## 4H-silicon carbide, sulfur-for-carbon substitution paired with an oxygen interstitial, 4H polytype, charge +1, spin 1/2, on the quasi-cubic site of C, about C1 symmetry, nucleus: S with 4 Si at 2.17 to 2.30 Å, part of the defect, 5.59 Å from the atom with the most spin
hybrid DFT (HSE06) results
remark: this charge is never the stable one; the isotropic part lacks core polarization
principal ³³S hyperfine value (smallest in size): 0.42 MHz
principal ³³S hyperfine value (middle in size): 0.43 MHz
principal ³³S hyperfine value (largest in size): 0.84 MHz

## gallium nitride, manganese-for-gallium substitution paired with a zinc-for-gallium substitution, charge -1, spin 2, about Cs symmetry, nucleus: N with 1 Mn at 1.89 Å, 2 Ga at 1.91 Å and 1 Zn at 2.09 Å, 1.89 Å from the atom with the most spin
hybrid DFT (HSE06) results
principal ¹⁴N hyperfine value (smallest in size): 0.16 MHz
principal ¹⁴N hyperfine value (middle in size): 0.95 MHz
principal ¹⁴N hyperfine value (largest in size): -5.77 MHz
core-polarization part of the isotropic ¹⁴N hyperfine coupling: 1.39 MHz

## ordered Hf<sub>0.5</sub>Zr<sub>0.5</sub>O<sub>2</sub> (space group No. 7), carbon-for-oxygen substitution, O site, 2 Hf + 2 Zr neighbours at a mean 2.19 Å, net moment 1 μB at charge +3 and 0 μB at charge +2
DD-r2SCAN results
remark: it has rearranged away from the named sites; such values missed their lab check
vertical emission energy if radiative (electron capture at charge +3): 1.83 eV
vertical photoionization energy (electron release from charge +2): 4.15 eV

## LiF(100) surface, ligand transfer F* + HBr → Br* + HF, which hands Br to a top Li atom (originally bonded to 5 F), surface area of 1.18 nm² per cell
r2SCAN+rVV10 results
remark: the saddle may be that of another motion
zero-point correction to the activation barrier (from the adsorbed state): 0.05 eV
zero-point correction to the transition-state energy (relative to the separated reactants): 0.09 eV

## the aqueous equilibrium [Ru(C6H4O2)2(H2O)2]⁻ + C6H4O2²⁻ ⇌ [Ru(C6H4O2)3]³⁻ + 2 H2O, ligand, in any protonation state: catecholate
PBE0-D3(BJ)/SMD//B3LYP-D4 with 12 explicit outer waters results
remark: the same calculation in ωB97M-V/SMD missed its lab check; the method's mean absolute error on like measurements is 3.3 log units
log10 of the binding constant at 25 °C: 5.8

## anatase TiO2 with 1 V for Ti and 1 N for O in 16 formula units, lowest arrangement found, stress-free, space group Pm, the ideal anatase cell's axes a ≤ b
PBEsol on r2SCAN+rVV10 geometries results
remark: not checked against measurements
mean Born effective charge of Ti along a: 6.60 e
mean Born effective charge of Ti along b: 6.39 e
mean Born effective charge of Ti along c: 5.77 e
mean Born effective charge of V along a: 5.98 e
mean Born effective charge of V along b: 5.25 e
mean Born effective charge of V along c: 5.11 e

## dissociation of adsorbed Ta(NH)Cl<sub>4</sub> to adsorbed TaCl<sub>4</sub> and NH on N-terminated ε-TaN(10-11)
harmonic transition-state theory on rev-vdW-DF2 results
remark: this method missed its lab check on barriers; a bond is so stretched that an adsorbate may be little more than its pieces; the saddle has no imaginary mode on a rigid slab; the barrier may be too low, as DFT didn't follow the whole path
log10 of the forward rate constant in s⁻¹ (200 °C): 3.4
log10 of the forward rate constant in s⁻¹ (300 °C): 4.9
log10 of the forward rate constant in s⁻¹ (400 °C): 6.0

## amorphous Al<sub>2</sub>O<sub>3</sub> with a surface OH density of 7.2 nm⁻², N atom (in C16H41N4Ta; bonded to H, 2 C and Ta; donating an H bond to O) of reacted Ta(NtBu)(NEt2)3 (turned into C16H41N4Ta (with H2 from the slab, on O)), adsorbed at a surface density of 0.45 × 10¹⁴ per cm²
r2SCAN on r2SCAN+rVV10 geometries results
remark: one small patch, and a learned potential made the glass; the surface is metastable, as it has a lower form; other products may be lower
Bader charge of N (ground state): -1.24 e
Bader charge of N (with the core hole, counting its charge): -1.22 e
adsorbate's gain of Bader electrons with the core hole (which overstates the charge transfer): 0.11

## nickel monosilicide (space group No. 62), randomly placed Zn atoms on Si sites, Si-site fraction 6%, overall site fraction 3.1/100, no phonons, direction-averaged
r2SCAN + Kubo-Greenwood on PBEsol geometries results
remark: over 15% unsure, as the sampled cells differ; the extrapolation to zero broadening is over 20% unsure
residual resistivity: 12.6 μΩ cm
residual resistivity per defect concentration: 4.0 μΩ cm per % of sites

## the aqueous cleavage of the Si-H bond of SiH(OH)2-H by water, 3 further explicit waters, in pure water, associative path
ωB97M-V/SMD//B3LYP-D4 results
remark: this method missed its lab check; in ωB97M-V/SMD it lies below a neighboring minimum, so is no barrier from that side
Gibbs energy of the first transition state relative to the separated reactants (Si-O forms and H transfer, 25 °C): 75.1 kJ/mol

## beta-silicon nitride (space group No. 176), antisite silicon on the nitrogen sublattice paired with a hydrogen interstitial, N site type: 3 × Si at mean 1.74 Å, spin polarization 1 μB at q = +1 and 0 μB at q = 0
HISS results
remark: one charge is never the lowest (negative U); such values missed their lab check
vertical emission energy if radiative (electron capture at charge +1): 3.30 eV
vertical photoionization energy (electron release from charge 0): 6.18 eV
vertical emission energy if radiative (hole capture at charge 0): 0.44 eV
vertical photoionization energy (hole release from charge +1): 3.32 eV

## step NH<sub>3</sub>* → NH<sub>2</sub>* + H* on DMPD-precovered Ru(10-15) (1.2 DMPD/nm²), 1.69 nm² cell, dmpd: 2,4-dimethylpentadienyl
harmonic transition-state theory on RPBE//rev-vdW-DF2 results
log10 of the forward rate constant in s⁻¹ (200 °C): 2.3
log10 of the forward rate constant in s⁻¹ (300 °C): 4.1
log10 of the forward rate constant in s⁻¹ (400 °C): 5.3
log10 of the backward rate constant in s⁻¹ (300 °C, per site at unit coverages): -0.7

## protonolysis reaction SnCl<sub>4</sub> + CH<sub>3</sub>C(O)OH → Sn(CH<sub>3</sub>C(O)O)Cl<sub>3</sub> + HCl in the gas phase
PBE0-D3(BJ)//ωB97X-D3(BJ) results
reaction enthalpy at 298 K: 27.0 kJ/mol

## amorphous In-Ga-O with In:Ga = 1:2, O atom (bonded to 1 In and 2 Ga at 1.84 to 2.11 Å) (the higher in coupling of 2 such), no defects, quench #7
DFT (r2SCAN) results
remark: such values missed their lab check; a learned potential made the glass
quadrupole coupling C_Q of ¹⁷O: 4.04 MHz
field-gradient asymmetry η: 0.57

## unmodified rhodium (111), ordered monolayer of the phosphonic acid C11H25O4P (R-PO(OH)2 → RPO3H* + ½ H2, R = 11-hydroxyundecyl), 4.02 molecules/nm², 1 per cell
rev-vdW-DF2 results
remark: not checked against measurements
reaction energy per molecule (from the uncoated surface and the gas, negative if favourable): -2.42 eV
reaction energy per area (from the uncoated surface and the gas, negative if favourable): -9.7 eV/nm²
work function of the uncoated surface: 5.46 eV

## trinickel silicide (space group No. 221), rhenium interstitial
PBEsol on r2SCAN geometries results
remark: not checked against measurements; it pushes an atom of Ni off its site
solution energy (against bulk Re): 5.12 eV

## TaP (space group I41md), free-standing 1.14 nm thick (001) film, 8 atomic layers, unlike faces with the top one Ta-terminated, with 9 H atoms/nm² adsorbed in an ordered layer on the top face
DFT (r2SCAN) results
remark: not checked against measurements; for the clean film: magnetic here, unlike the bulk, perhaps spuriously
adsorption energy per H atom (against ½ H2, negative if bound, without zero-point energy): -1.06 eV

## fluorinated wurtzite ZnO (10-10) surface carrying 11.9 F atoms per nm², etch step *ZnF + *O + HF(g) + H2O(g) → *ZnF-F + *O-H + H2O(g), where F is shared with Zn and Zn (HF splitting its H-F bond over ZnF and O, with H2O as the proton's relay), site Zn initially bonded to O (1.88 Å), O (1.93 Å), O (1.99 Å) and F (2.05 Å), 1.34 nm² cell
r2SCAN+rVV10 results
remark: the surface is metastable, as it has a lower form
highest occupied level of the slab (before the step, relative to vacuum): -7.96 eV
lowest unoccupied level of the slab (before the step, relative to vacuum): -6.21 eV
highest occupied level of the slab (after the step, with any gaseous product gone, relative to vacuum): -7.73 eV
lowest unoccupied level of the slab (after the step, with any gaseous product gone, relative to vacuum): -6.02 eV

## amorphous In-Zn-O with In:Zn = 5:1, O atom (neighbours In at 2.17 Å (which has 4 O), In at 2.18 Å (5 O), In at 2.19 Å (6 O), In at 2.33 Å (6 O); 3.61 Å from the defect) at an O vacancy holding two H (charge 0; as two H on metals; the missing O was bonded to 2 In and 1 Zn; nearest metals Zn at 1.9 Å, In at 2.2 Å, In at 2.4 Å, Zn at 3.2 Å and In at 3.4 Å)
DFT (r2SCAN) results
remark: not checked against measurements; a learned potential made the glass; the structure isn't a minimum in HSE06; with the core hole its sign may differ
initial-state O 1s binding-energy shift (relative to its element's mean in the defect-free film): 0.18 eV
initial-state O 1s binding-energy shift (relative to the same atom without the defect): 0.52 eV

## amorphous In-Ga-Zn-O (In:Ga:Zn = 2:1:2), O atom (bonded to 2 In and 2 Ga at 1.88 to 2.25 Å), no defects, quench #7
HSE06 on r2SCAN geometries results
remark: such values missed their lab check; a learned potential made the glass
quadrupole coupling C_Q of ¹⁷O: -2.07 MHz

## bare rutile SnO2(110), ordered monolayer of the carboxylic acid C12H24O3 (R-COOH → RCOO* + H*, R = 11-hydroxyundecyl, H* on a surface anion)
BEEF-vdW on rev-vdW-DF2 geometries results
remark: this kind of calculation missed its lab check; sensitive to the slab's thickness; at one density or more, not every molecule is bonded to the surface; at one density or more, protons moved, so the layer isn't quite the equation's product
packing density with the lowest energy per molecule (out of 2.33, 3.11 and 4.66): 2.33 molecules/nm²

## clean Ge(111)-2×2 with adatoms, reaction BCl3(g) → BCl2* + Cl* (dissociative adsorption; BCl2 goes to the Ge rest atom and Cl to the Ge adatom) at an adatom and the nearest rest atom (bare Ge and bare Ge), 1.66 nm² cell
rev-vdW-DF2//r2SCAN+rVV10 results
remark: r2SCAN+rVV10 missed its lab check on barriers
activation barrier (from the adsorbed state): 0.44 eV
transition-state energy (relative to the separated reactants): -0.40 eV
reverse barrier: 0.28 eV

## monoclinic zirconia (space group No. 14), silver-for-zirconium substitution, μ<sub>tot</sub>(q = +1) = 0 μB, μ<sub>tot</sub>(q = 0) = 1 μB
DFT (r2SCAN) results
remark: the same atoms are lower as another defect; the spin is unsure; one charge is never the lowest (negative U); such values missed their lab check
relaxation energy (charge 0, from the geometry of charge +1): 1.62 eV

## gas-phase ligand exchange Ti(CH3)2Cp2 + AlCl3 → Ti(CH3)Cp2Cl + Al(CH3)Cl2
ωB97M-V//ωB97X-D3(BJ) results
Eckart tunneling factor at the highest transition state (100 °C): 1
Eckart tunneling factor at the highest transition state (200 °C): 1
Eckart tunneling factor at the highest transition state (300 °C): 1
Eckart tunneling factor at the highest transition state (400 °C): 1

## the 180° domain wall on (100) in polar orthorhombic (Pca21) HfO2, with the tetragonal pattern kept and the polar layers shifted by half a cell, at -1% biaxial strain across the polar axis
LDA on r2SCAN+rVV10 geometries results
remark: not checked against measurements; the functionals may have ended in unlike forms of the wall
wall energy: 560.6 mJ/m²

## shorted metal-ferroelectric-metal structure of Pca2_1 Hf<sub>0.5</sub>Zr<sub>0.5</sub>O<sub>2</sub>(001) with W(110) as top and bottom electrodes, single-domain ordered alloy film of 8 cation planes, atomically sharp contacts to bcc tungsten strained to match it, P with respect to cubic fluorite, 1/2 additional fluorine per outermost cation at the upper contact, polarized toward that contact
r2SCAN+rVV10 results
remark: the same calculation in HSE06 missed its lab check
electron barrier (interface that the polarization points toward): 2.17 eV

## Si dangling bond back-bonded to three O atoms near the interface of SiO<sub>2</sub> on Si<sub>0.75</sub>Ge<sub>0.25</sub>(110) strained to Si, 4.3 Å into the amorphous SiO2 from interface 2, total charge 0, reaction: Si-H → bare Si + H on a nearby anion
HISS results
remark: one path at one site in one model; the same calculation in HSE06 missed its lab check
forward barrier: 4.10 eV

## M-phase (P21/c) ZrO<sub>2</sub> (-111) film with 6 layers of metal ions and vacuum on both sides, with 2 H2O taken up on each face, doped with 1 Si for Zr per 44 Å² cell, dopants in the second cation layer
PBEsol on r2SCAN+rVV10 geometries results
remark: not checked against measurements; sensitive to the arrangement of H
change on doping in the vacuum-level step (face near the dopants minus far face): -0.55 eV

## the reaction SiClF2* → SiF2* + Cl* on Si/Ti-terminated Ti5Si3(0001)
optB88-vdW//rev-vdW-DF2 results
remark: not checked against measurements; the program warned about an electronic state
reaction energy (each species adsorbed separately): -1.28 eV

## one Cl atom on free-standing monolayer h-BN, six-atom hole of one ring
rev-vdW-DF2 on r2SCAN+rVV10 geometries results
remark: barely checked against measurements
binding energy (at its deepest site, against the free atom, positive if bound): 3.97 eV
energy relative to ½ Cl2 (at its deepest site): -2.55 eV
energy relative to an adatom on the pristine sheet (at its deepest site): -3.23 eV

## α-quartz SiO2 (space group P3221), C on O's site next to interstitial K, in its lowest form at each charge
DD-r2SCAN results
remark: not checked against measurements
lowest principal value of the elastic dipole (positive if it expands the crystal) (charge -1, Fermi level at the valence band top): 4.4 eV
middle principal value of the elastic dipole (positive if it expands the crystal) (charge -1, Fermi level at the valence band top): 5.0 eV
highest principal value of the elastic dipole (positive if it expands the crystal) (charge -1, Fermi level at the valence band top): 10.7 eV

## layered hexagonal (held flat) ZnS with Ca on 8.33% of the cation sites, stress-free, one quasi-random Zn44Ca4S48 cell
DFT (PBEsol) results
remark: not checked against measurements
energy relative to the wurtzite phase: 280.7 meV per formula unit